Simulation summary

| Crystal | Space group | Method | Shear modulus μ [GPa] | E-modulus [GPa] |
|---|---|---|---|---|
| Sc2TaC3 | Immm, No. 71 | DFT-r2SCAN | 145 | 355 |